Simulation summary

| Formula | Symmetry | Case | Functional | Remark | Result |
|---|---|---|---|---|---|
| β-Si$_3$N$_4$ | P6$_3$/m | diffusion of interstitial C, path: the lowest for long-range travel along one line, charge -2 | DFT-r2SCAN | not checked against measurements | activation energy for migration under hydrostatic strain, volume change -1.5% 1.609 eV; activation energy for migration under hydrostatic strain, volume change +1.5% 1.694 eV; migration energy at -2% biaxial strain in the (001) plane 1.532 eV; migration energy at +2% biaxial strain in the (001) plane 1.753 eV; lowest migration barrier over all orientations with uniaxial stress along [100] giving -1% strain 1.613 eV; lowest migration barrier over all orientations with uniaxial stress along [100] giving +1% strain 1.691 eV |
| Ga-doped wurtzite ZnO with Ga on 8.33% of cation sites and charge-compensating vacancies on 4.17% of cation sites | - | stress-free, one quasi-random Zn42Ga4O48 cell, single domain | r2SCAN+rVV10 | - | clamped-ion piezoelectric stress constant e33 -0.64 C/m2; e33, ionic part 1.97 C/m2; unrelaxed-ion elastic constant C33 310 GPa |